First-principles data

[rev-vdW-DF2] Zn in place of one N atom 0.8 Å below the N-terminated ε-TaN(10-11) surface, Zn relaxes off the site: vertical offset of Zn above the highest atoms of the clean substrate = 0.71 Å, Zn displacement from the ideal lattice site = 1.66 Å, minimum Zn–N interatomic distance = 2.19 Å, minimum Zn–Ta interatomic distance = 2.65 Å, QTAIM charge of Zn = -0.16 e, maximum relaxation distance of any host atom = 0.15 Å